First-principles data

AuCa2Sr2 (#12)
functional: r2SCAN+SOC
density of states within about 0.4 eV of the Fermi energy: 0.977 states/eV per atom

Mo3TaS4Te4 (#6), neutral antisite Mo on the Te sublattice (Mo_Te) (site 2 of 4), 24-atom cell
functional: HSE06 hybrid DFT
density of states within about 0.4 eV of the Fermi energy: 0.072 states/eV per atom

Pb3Zr5P (#193)
functional: GGA-PBEsol
density of states within about 0.4 eV of the Fermi energy: 0.538 states/eV per atom

Zr6N5 (#12), C incorporated on the N sublattice (C_N) (site 1 of 3), 1 in 15
functional: r2SCAN meta-GGA
density of states within about 0.4 eV of the Fermi energy: 0.336 states/eV per atom

Au3In3BiSb2 (P3m1), Ga substituting for Au (next to 4 In and 4 Sb), 1 in 12
functional: r2SCAN+SOC
remark: doubtful
density of states within about 0.4 eV of the Fermi energy: 0.360 states/eV per atom

CuTi5Sb2 (#15)
functional: r2SCAN meta-GGA
density of states within about 0.4 eV of the Fermi energy: 1.064 states/eV per atom

AlZn3Pt4Sr2 (#115)
functional: PBEsol+SOC
density of states within about 0.4 eV of the Fermi energy: 0.344 states/eV per atom

Al7Ag5 (#6), Au incorporated on the Ag sublattice (Au_Ag) (site 1 of 4), 1 in 10
functional: r2SCAN+rVV10+SOC
remark: doubtful
density of states within about 0.4 eV of the Fermi energy: 0.253 states/eV per atom

FeZr2Sc (#99)
functional: HISS
density of states within about 0.4 eV of the Fermi energy: 0.515 states/eV per atom

B2 FeSi, Os incorporated on the Fe sublattice (Os_Fe), 6.25% Os
functional: GGA-PBEsol
density of states within about 0.4 eV of the Fermi energy: 0.473 states/eV per atom

Sn6InCuAu4 (#146), Li incorporated on the Au sublattice (Li_Au) (site 1 of 4), 1 in 8
functional: HSE06 hybrid DFT
density of states within about 0.4 eV of the Fermi energy: 0.352 states/eV per atom

Sn2Ge5 (#1)
functional: r2SCAN meta-GGA
density of states within about 0.4 eV of the Fermi energy: 0.043 states/eV per atom